DFT results

A-La$_2$O$_3$, [1-100]–[0001] shear strain: +4.5% by r²SCAN+SOC => strain energy E$_s$ 6.768 meV per atom, shear stress component 2.943 GPa
Sn$_3$PbO$_8$ (Pm, #6), biaxially strained by +2% in the (001) plane by DFT-r2SCAN => strain energy E$_s$ 5.678 meV per atom, average in-plane stress (tensile positive) 3.901 GPa
CoPtNi$_2$Si$_4$ (Pm, #6), -2% [100] uniaxial strain by PET-OMat-S (machine-learned potential) => strain energy E$_s$ 2.635 meV per atom, uniaxial stress (+ tensile, − compressive) -3.364 GPa
Au$_3$TaTe$_4$ (P-42m, #111), biaxially strained by +2% in the (001) plane by MACE-MPA-0 (machine-learned potential) => strain energy E$_s$ 2.875 meV per atom, average in-plane stress (tensile positive) 0.721 GPa
Zr$_3$TiC$_2$Sn$_2$ (P3m1, #156), uniaxial [11-20] strain of +3.6%, laterally clamped by PET-OMAD-S (machine-learned potential) => strain energy E$_s$ 13.93 meV per atom, uniaxial stress (+ tensile, − compressive) 7.168 GPa
SiC (P3m1), +2% biaxial strain in the (11-20) plane by MACE-MPA-0 (machine-learned potential) => strain energy E$_s$ 13.48 meV per atom, average in-plane stress (tensile positive) 9.954 GPa
Bi$_2$Sb$_2$STe$_5$ (P2/m, #10), biaxially strained by +1.5% in the (001) plane by r²SCAN+D3(BJ) => strain energy E$_s$ 3.272 meV per atom, average in-plane stress (tensile positive) 1.077 GPa
Mg2Sn5S5Se2 (R3m), -2.4% biaxial strain in the (10-10) plane by MACE-MPA-0 (machine-learned potential) => strain energy E$_s$ 6.716 meV per atom, average in-plane stress (tensile positive) -1.821 GPa